| formula | symmetry | theory | result |
|---|---|---|---|
| Sr9Sn3O2 | P4/mmm | r2SCAN+rVV10 | bulk modulus B 39 GPa |
| Na3MoO4 | Pmn2_1 | r2SCAN+U+rVV10 | ρ 3.39 g cm⁻³; energy relative to the most stable decomposition products 72 meV atom⁻¹ |